## BrO2SrTl in P21/m
r²SCAN+rVV10 results
electron mass (at 6° from [101]): 0.52 m_e
electron mass (at 16° from [10−1]): 0.63 m_e
electron mass (along b): 0.64 m_e

## O6PmRhTe in P-31c
r²SCAN results
electron mass (in the ab plane): 3.4 m_e
electron mass (along c): 6.2 m_e

## CuH2P2O7 in C2/c
r²SCAN+rVV10 results
electron mass (along a): 43 m_e

## Ag5Ba2LaS6 in C2/m
r²SCAN results
electron mass (along b): 0.45 m_e
electron mass (at 11° from a): 0.60 m_e
electron mass (at 11° from the normal to the ab plane): 3.6 m_e

## HfLiS4Sb in Imma
r²SCAN results
electron mass (along a): 0.29 m_e
electron mass (along b): 1.0 m_e
electron mass (along c): 26 m_e

## Br6CsRuTl in P312
r²SCAN+rVV10 results
electron mass (in the ab plane): 13 m_e
electron mass (along c): 3.5 m_e

## CeOBr2 in P63/mmc
r²SCAN+rVV10 results
electron mass (in the ab plane): 40 m_e

## C18H16N4Pt in C2/c
r²SCAN+rVV10 results
electron mass (at 22° from [101]): 3.5 m_e
electron mass (along [10−1]): 6.6 m_e
electron mass (along b): 20 m_e

## Sr2MnAs2 in Cmc21
r²SCAN+rVV10 results
electron mass (along a): 0.30 m_e
electron mass (along c): 0.95 m_e
electron mass (along b): 1.0 m_e

## C13H9IN2O2 in P-1
r²SCAN+rVV10 results
electron mass (along [1−10]): 6.0 m_e
electron mass (at 4° from [110]): 19 m_e

## MoO12W4 in P1
r²SCAN+U results
electron mass (at 3° from [1−10]): 0.49 m_e
electron mass (at 10° from [11−1]): 0.76 m_e
electron mass (at 10° from [111]): 2.8 m_e

## ClH6N2Rb in Ibam
r²SCAN+rVV10 results
electron mass (along b): 0.42 m_e
electron mass (along a): 0.43 m_e
electron mass (along c): 0.45 m_e

## KMoO4Rb2 in C2
r²SCAN+U results
electron mass (along b): 0.75 m_e
electron mass (at 2° from a): 0.83 m_e
electron mass (at 2° from the normal to the ab plane): 1.4 m_e

## CrLiS4Zr in Imma
r²SCAN results
electron mass (along b): 0.33 m_e
electron mass (along a): 0.77 m_e
electron mass (along c): 3.1 m_e

## CeAmZr2O7 in Imma
r²SCAN+U results
electron mass (along b): 10 m_e
electron mass (along a): 30 m_e
electron mass (along c): 37 m_e

## AgCa2O6Sb in P21/m
r²SCAN results
electron mass (along b): 0.78 m_e
electron mass (at 8° from [101]): 0.98 m_e
electron mass (at 11° from [10−1]): 15 m_e

## Cr3O14P4 in P-1
r²SCAN+U results
electron mass (at 12° from [111]): 3.1 m_e
electron mass (at 6° from [11−1]): 9.6 m_e
electron mass (at 28° from [1−10]): 28 m_e

## Br8CaFe2Rb in P-1
r²SCAN+U+rVV10 results
electron mass (at 16° from the normal to the ab plane): 26 m_e

## CaGa2SnO6 in R3
r²SCAN results
electron mass (in the ab plane): 0.27 m_e
electron mass (along c): 0.30 m_e

## BiCaO4Tl in Imma
r²SCAN results
electron mass (along a): 0.61 m_e
electron mass (along b): 1.1 m_e
electron mass (along c): 1.1 m_e

## CuGdRaSe3 in Cmcm
r²SCAN+rVV10 results
electron mass (along a): 0.37 m_e
electron mass (along b): 0.72 m_e
electron mass (along c): 0.89 m_e

## Fr2PtO2 in I4/mmm
r²SCAN+rVV10 results
electron mass (in the ab plane): 28 m_e

## Cl2HNp in P63/mmc
r²SCAN+rVV10 results
electron mass (in the ab plane): 5.9 m_e

## La5MgO16Re3 in P-1
r²SCAN results
electron mass (at 15° from [1−10]): 12 m_e
electron mass (at 11° from [101]): 42 m_e

## K3Nd2HoO6 in C2/m
r²SCAN results
electron mass (at 6° from [101]): 0.68 m_e
electron mass (along b): 0.72 m_e
electron mass (at 9° from [10−1]): 0.76 m_e

## Cu2MnS3SeSn in Cm
r²SCAN results
electron mass (at 19° from c): 0.19 m_e
electron mass (across that direction): 0.23 m_e

## K2O7RaTa2 in I4/mmm
r²SCAN results
electron mass (in the ab plane): 0.32 m_e

## Ga2H8NaRb in R-3
r²SCAN results
electron mass (in the ab plane): 0.59 m_e
electron mass (along c): 0.95 m_e

## I6InLu in C2
r²SCAN+rVV10 results
electron mass (at 8° from the normal to the bc plane): 1.0 m_e
electron mass (along b): 1.8 m_e
electron mass (at 8° from c): 2.3 m_e

## parakeldyshite (Na2O7Si2Zr)
r²SCAN results
electron mass (at 9° from [111]): 0.65 m_e
electron mass (at 19° from [1−11]): 0.83 m_e
electron mass (at 29° from [10−1]): 1.2 m_e

## AgBaCd2F8 in P-1
r²SCAN results
electron mass (at 4° from c): 23 m_e
electron mass (at 7° from the normal to the bc plane): 31 m_e

## As2CuK3Rb2 in P63/mmc
r²SCAN+rVV10 results
electron mass (in the ab plane): 0.31 m_e
electron mass (along c): 0.19 m_e